Simulation summary

Sc₄PtAg₃ [P4/mmm] / MS0 / volume: 19.3 Å^3/atom
AlIn3N2PAs [P1], -3% uniaxial strain along [001] / HSE06 hybrid DFT (remark: without LO-TO splitting) / top zone-centre optical mode: 674 1/cm
TiPd₇ [Fm3̄m], +1.5% biaxial strain in the (001) plane / HSE06 hybrid DFT / volume: 15.0 Å^3/atom
Cd4ZnS3Se2 [R3m] / Stillinger-Weber (force field) / stiffness matrix element C44: 34.78 GPa / ν (Hill average): 0.247 / polycrystalline longitudinal sound velocity: 4.699 km s⁻¹ / speed of sound (shear waves, polycrystal): 2.723 km s⁻¹ / elastic Debye temperature θD: 307.8 K
HgZn4STe4 [R3m], +0.5% uniaxial strain along [1-100] / PET-MAD-S 1.6 (machine-learned potential) / volume: 28.0 Å^3/atom
WCuIrRh [I4̄m2] / r2SCAN meta-GGA / lowest optical-branch frequency at the BZ center (negative for an imaginary mode): 132.9 1/cm
Li₂Nb₂Se₃Te [P3m1] / HSE06 hybrid DFT / theoretical Eg^dir: 1.193 eV
Rb₂Zn₂OSe₂ [C2/m] / PBEsol+D3(BJ)+U / theoretical E_gap: 1.98 eV
K₂Ta₂SeS₃ [P3m1] / HSE06 hybrid DFT / theoretical Eg^dir: 1.453 eV
Cs2H2FBr3 [Fmm2] / HSE06 hybrid DFT / volume: 33.6 Å^3/atom
CdMnP [P4/nmm] / MACE-MPA-0 (machine-learned potential) (remark: doubtful: it relaxed to a cell whose proportions differ from the given one's by over 8%) / GH: 17.60 GPa / Young's modulus (Voigt–Reuss–Hill average): 48.94 GPa / stiffness matrix element C11: 131.3 GPa / stiffness matrix element C12: 68.37 GPa / stiffness matrix element C13: 59.94 GPa / stiffness matrix element C33: 72.41 GPa
InAl₂NAs₂ [P3m1] / r2SCAN meta-GGA / crystal density: 4.612 g/cc / mean distance to the closest neighbouring atom: 2.223 Å / unit cell dimension a: 3.805 Å / unit-cell parameter c: 9.551 Å / ⟨dNN⟩ (N site, 4-fold coordination): 2.155 Å
BeAg₂TiSe₄ [I4̄2m] / GGA-PBEsol (remark: without LO-TO splitting) / top zone-centre optical mode: 427 1/cm
wurtzite CdS [P63mc] / HSE06 hybrid DFT / theoretical E_gap: 1.99 eV [measured: band gap = 2.4 eV (greenockite)]
LaYGaZn [F-43m] / PBEsol+SOC / density of states N(E) averaged over approximately EF ± 0.2 eV: 0.904 states/eV per atom / mean Fermi speed: 2.601 10⁵ m/s
BaLaPd2 [P4/mmm] / GAM (remark: without LO-TO splitting) / top zone-centre optical mode: 121 1/cm
HfV2N [P4/nmm] / MACE-MPA-0 (machine-learned potential) / enthalpy of formation: -0.94 eV per atom
Si₅CGe₄ [I4̄m2] / HSE06 hybrid DFT / bulk modulus B: 99 GPa
zinc-blende ZnS, +6.75% shear strain between [110] and [001] / GGA-PBEsol / theoretical Eg^dir: 1.845 eV [measured: unstrained ZnS (sphalerite, F-43m): band gap = 3.6 eV (at Γ)]
In₂GaP₂As [Cm], on the lattice of In2GaP2Sb / HSE12+SOC / theoretical Eg^dir: 0.896 eV
Mg₂Hg₂ZnS₅ [R3m], -1.5% biaxial strain in the (11-20) plane / HSE06 hybrid DFT / theoretical E_gap: 1.49 eV
Sn₂GeSi [C2/m] / MACE-MPA-0 (machine-learned potential) / volume: 27.7 Å^3/atom
Ti₃Ni [P4/mmm], on the lattice of Zr3Ni / OFR2 / density of states N(E) averaged over approximately EF ± 0.2 eV: 1.695 states/eV per atom / mean Fermi speed: 1.597 10⁵ m/s
NiWO4 [P2/c], +1.5% biaxial strain in the (010) plane, other dimensions held / PBEsol+DMFT (remark: not the ground state) / largest paramagnetic-state d-shell local moment at long times: 1.866 μB / instantaneous d-shell moment (maximum over sites): 1.906 μB